Calculated properties

Calculations on YAgGe (P63/mmc, hexagonal) with PET-MAD-S 1.6 (machine-learned potential) yield a volume per atom of 21.3 A^3/atom. Calculations on Ti4CO2N (P4/mmm, tetragonal) (m/n superlattice, m = 2, n = 2) with rMS-RPBEl yield a formation enthalpy of -1.76 eV atom⁻¹.